gaseous GaMe2(NHMe), name: dimethyl(methylamido)gallium | ωB97X-D3(BJ) | energy of zero-point vibrations: 3.431 eV
gaseous GeHFCl⁻, singlet, anion of: chlorofluorogermyl radical | ωB97X-D3(BJ) | energy of zero-point vibrations: 0.260 eV
gaseous AlBrI2⁺, doublet, cation of: bromodiiodoaluminium | ωB97X-D3(BJ) | energy of zero-point vibrations: 0.087 eV
gaseous AlCp, name: (cyclopentadienyl)aluminium | ωB97X-D3(BJ) | energy of zero-point vibrations: 2.301 eV
gaseous Ta(NtBu)Br2⁻, singlet, anion of: dibromo(tert-butylimido)tantalum | ωB97X-D3(BJ) (remark: a ground state's spin is unsure) | energy of zero-point vibrations: 3.474 eV
gaseous S(NH2)2, name: diamidosulfur | ωB97X-D3(BJ) | energy of zero-point vibrations: 1.484 eV | smallest harmonic wavenumber: 340 1/cm | highest vibrational frequency in the harmonic approximation: 3667 1/cm
gaseous RuCpH⁻, doublet, anion of: (cyclopentadienyl)hydridoruthenium | ωB97X-D3(BJ) (remark: a ground state's spin is unsure) | energy of zero-point vibrations: 2.431 eV
gaseous Ti(NCO)4⁻, doublet, anion of: tetrakis(isocyanato)titanium | ωB97X-D3(BJ) | energy of zero-point vibrations: 1.417 eV
gaseous GeH3(OSiMe3)⁻, doublet, anion of: (trimethylsiloxy)germane | ωB97X-D3(BJ) (remark: the ion is at best metastable) | energy of zero-point vibrations: 3.667 eV
gaseous SeO2(OH)2⁻, doublet, anion of: dihydroxodioxoselenium | ωB97X-D3(BJ) | energy of zero-point vibrations: 0.882 eV | smallest harmonic wavenumber: 157 1/cm | highest vibrational frequency in the harmonic approximation: 3819 1/cm
gaseous SiHCl3⁺, doublet, cation of: trichlorosilane (TCS) | ωB97X-D3(BJ) | energy of zero-point vibrations: 0.375 eV | smallest harmonic wavenumber: 150 1/cm | highest vibrational frequency in the harmonic approximation: 2390 1/cm
gaseous SnH2Cl2, name: dichlorodihydridotin | ωB97X-D3(BJ) | energy of zero-point vibrations: 0.453 eV | smallest harmonic wavenumber: 117 1/cm | highest vibrational frequency in the harmonic approximation: 2044 1/cm
gaseous TiCl3(OH), name: trichloro(hydroxo)titanium | ωB97X-D3(BJ) | energy of zero-point vibrations: 0.459 eV | smallest harmonic wavenumber: 102 1/cm | highest vibrational frequency in the harmonic approximation: 3930 1/cm
gaseous NBr2⁺, singlet, cation of: nitrogen dibromide | ωB97X-D3(BJ) | energy of zero-point vibrations: 0.106 eV
gaseous CH2Cl⁻, singlet, anion of: chloromethyl radical | ωB97X-D3(BJ) | energy of zero-point vibrations: 0.615 eV
gaseous TaCl4(NEt2)⁺, doublet, cation of: tetrachloro(diethylamido)tantalum | ωB97X-D3(BJ) (remark: the ion is at best metastable) | energy of zero-point vibrations: 3.936 eV
gaseous Ge(GeH3)Cl3⁻, doublet, anion of: trichloro(germyl)germane | ωB97X-D3(BJ) | energy of zero-point vibrations: 0.720 eV | smallest harmonic wavenumber: 60 1/cm | highest vibrational frequency in the harmonic approximation: 2141 1/cm
gaseous NF2⁻, singlet, anion of: nitrogen difluoride | ωB97X-D3(BJ) | energy of zero-point vibrations: 0.125 eV
gaseous Ta(NtBu)H2, name: (tert-butylimido)dihydridotantalum | ωB97X-D3(BJ) | energy of zero-point vibrations: 3.784 eV
gaseous Bi(vinyl)3⁺, doublet, cation of: trivinylbismuth | ωB97X-D3(BJ) | energy of zero-point vibrations: 3.421 eV
gaseous Sn(allyl)Me3⁺, doublet, cation of: (allyl)trimethyltin | ωB97X-D3(BJ) | energy of zero-point vibrations: 4.855 eV
gaseous Te(NHMe)2, name: bis(methylamido)tellurium | ωB97X-D3(BJ) | energy of zero-point vibrations: 2.962 eV
gaseous CH2SH, name: sulfanylmethyl radical | ωB97X-D3(BJ) | energy of zero-point vibrations: 0.869 eV | smallest harmonic wavenumber: 175 1/cm | highest vibrational frequency in the harmonic approximation: 3329 1/cm
gaseous SiO(OH)2⁻, doublet, anion of: dihydroxooxosilicon | ωB97X-D3(BJ) | energy of zero-point vibrations: 0.836 eV | smallest harmonic wavenumber: 130 1/cm | highest vibrational frequency in the harmonic approximation: 3879 1/cm